| crystal | space group | method | energy of formation [eV per atom] |
|---|---|---|---|
| lithium gallate | No. 122 | HSE | -2.10 |
| CuAl31As31At | No. 160 | r2SCANh | -0.61 |